Simulation summary

* TaAl3 in I4/mmm, D0₂₂-type, tensile strain along [111] with all other stress components relaxed: DFT (PBEsol) (remark: not checked against measurements; in r2SCAN an instability sets in before the peak) critical engineering strain ε_c at peak tensile stress 25 %
* gas-phase dissociative ionization e⁻ + Zr(SMe)4 → Zr(SMe)3 + SMe⁺ (rearranged) + 2 e⁻: ωB97M-V//ωB97X-D3(BJ) (remark: not checked against measurements) thermodynamic energy threshold E_thr at 0 K 11.50 eV